{"formula": "Al3PtRu4Ti2", "sg": "No. 160", "case": "+3% uniaxial strain along [0001]", "xc": "r²SCAN", "V/N [Å3/atom]": 14.1}